{"compound": "WF6 + HN(CH3)2 → W(N(CH3)2)F5 + HF (protonolysis, gas phase)", "method": "ωB97M-V//ωB97X-D3(BJ)", "remark": "this method missed its lab check on transition metals' reaction enthalpies", "ΔH of reaction at 298 K [kJ/mol]": 19.6, "molar Gibbs energy change on reaction at 100 °C and a pressure of 1 bar [kJ/mol]": 21.1, "molar Gibbs energy change on reaction at 200 °C and a pressure of 1 bar [kJ/mol]": 22.0, "molar Gibbs energy change on reaction at 300 °C and a pressure of 1 bar [kJ/mol]": 22.8, "molar Gibbs energy change on reaction at 400 °C and a pressure of 1 bar [kJ/mol]": 23.6}
{"compound": "gas-phase reaction C6H6 → cyclo[CCCHCHCHCH] + H2", "method": "PBE0-D3(BJ)", "remark": "not checked against measurements", "molar reaction enthalpy at 298 K [kJ/mol]": 413.6, "entropy change on reaction at a temperature of 298 K and a pressure of 1 bar [J/(mol K)]": 145}
{"compound": "metathesis reaction HfF4 + Al(C2H5)3 → Hf(C2H5)F3 + Al(C2H5)2F in the gas phase", "method": "PW6B95-D3(BJ)//ωB97X-D3(BJ)", "remark": "not checked against measurements", "ΔH of reaction at 298 K [kJ/mol]": 9.9}
{"compound": "metathesis reaction AlCl3 + Zn(C2H5)2 → Al(C2H5)Cl2 + Zn(C2H5)Cl in the gas phase", "method": "PW6B95-D3(BJ)//ωB97X-D3(BJ)", "remark": "not checked against measurements", "ΔH of reaction at 298 K [kJ/mol]": -27.8}